Calculated properties

| Formula | Symmetry | Case | Method | Remark | Result |
|---|---|---|---|---|---|
| amorphous In-Zn oxide (In:Zn = 2:1) | - | In atom (bonded to 5 O; 3.64 Å from the defect) at an O vacancy holding two H (charge +2; as one H on metal and a hydroxyl; the missing O was bonded to 2 In and 2 Zn; nearest metals Zn at 2.2 Å, In at 2.2 Å, Zn at 2.3 Å, In at 2.6 Å and In at 2.9 Å) | r2SCAN meta-GGA | such values missed their lab check, which had only other elements; a learned potential made the glass; includes a lasting rearrangement of the glass | C_Q (e²qQ/h) of ¹¹⁵In -238 MHz; EFG asymmetry parameter η 0.57 |
| cubic Sc2O3 | - | nitrogen dopant on an oxygen site next to a magnesium dopant on a scandium site, charge 0, on the Sc site with 6 O at 2.08 to 2.16 Å, atom: N with 1 O at 1.56 Å and 3 Sc at 2.04 to 2.24 Å, part of the defect | r2SCAN meta-GGA | - | ground-state q_Bader(N) -1.01 e |
| In-Ga-O in the amorphous phase (In:Ga at. ratio 2:1) | - | O atom (bonded to 3 In; 2.79 Å from the defect) at an O vacancy holding one H (charge -1; as H on metal; the missing O was bonded to 2 In and 1 Ga; nearest metals Ga at 1.9 Å, In at 2.2 Å, In at 2.3 Å, In at 3.0 Å and In at 3.6 Å) | r2SCAN meta-GGA | such values missed their lab check; a learned potential made the glass; it may ionize in a larger cell; metals trap two of the electrons, and in HSE06 such forms are almost never as stable as charge +1; includes a lasting rearrangement of the glass | ¹⁷O quadrupolar coupling constant C_Q 5.46 MHz; EFG asymmetry parameter η 0.20 |
| cubic Mo | Im-3m | platinum as a solute on the (110) face, non-reconstructed (5 4 -1) slab, steps ∥ [1-11], 11.5 Å terraces, 8.1 Å of step per Pt atom | RPBE on rescaled PBEsol geometries | the same calculation in r2SCAN+rVV10 missed its lab check | step binding energy (most stable step site vs. most stable terrace site, positive if the step is favored) 0.24 eV; change in step energy per unit length on moving Pt from the terrace to the step -29 meV/Å; log₁₀ of the step/terrace Boltzmann population ratio per site at 25 °C (lowest-energy site of each, dilute limit) 4.0; log₁₀ of the step/terrace Boltzmann population ratio per site at 200 °C (lowest-energy site of each, dilute limit) 2.5; log₁₀ of the step/terrace Boltzmann population ratio per site at 400 °C (lowest-energy site of each, dilute limit) 1.8 |